Calculated properties

According to DFT (PBEsol), monoclinic CdPb2Te3 (space group No. 5) has an effective mass of electrons of 0.21 m_e.
According to DFT (PBEsol), monoclinic ordered Ta0.75Nb0.25NO (space group No. 8) (+2% (001) biaxial strain) has an effective mass of electrons of 1.16 m_e.
According to PW91, rhombohedral Li2BiNbO6 (space group No. 148) has an effective mass of electrons of 0.74 m_e.
At the DFT (PBE) level, Zr2SbAs3S12 (space group Pm) shows an effective mass of electrons of 0.75 m_e.
According to DFT (PBE), Ga2CS (space group R3m) (+2% uniaxial strain along [0001], other dimensions held) has an effective mass of electrons of 0.34 m_e.
At the PW91 level, tetragonal Ba2HfPbO6 (space group No. 123) shows an effective mass of electrons of 0.17 m_e.
According to r2SCAN+rVV10, orthorhombic Ge3SO6 (space group No. 63) has an effective mass of electrons of 0.77 m_e.
At the DFT (r2SCAN) level, cubic ordered SrZr0.5Ti0.5O3 (space group No. 225) shows an effective mass of electrons of 0.64 m_e.
At the BLYP+D3 level, InAlO3 (space group R3c) (+1% biaxial strain in the (11-20) plane) shows an effective mass of electrons of 0.30 m_e.
According to DFT (PBEsol), an ultrathin sheet of SbI3 has an effective mass of electrons of 0.48 m_e.
At the DFT (LDA) level, monoclinic ordered GeS0.25Se0.5Te0.25 (space group No. 6) (-2.25% [010] uniaxial strain, lateral dimensions fixed) (remark: doubtful: the gap is so narrow that the bands may be inverted) shows an effective mass of electrons of 0.26 m_e.
At the mBJ level, rhombohedral Zn7S4Se3 (space group No. 160) shows an effective mass of electrons of 0.24 m_e.